Compound	Space group	Case	Functional	Computed direct gap E_g,dir [eV]
CdMgSn2O6	R3	-2.4% biaxial strain in the (11-20) plane	HSE	3.328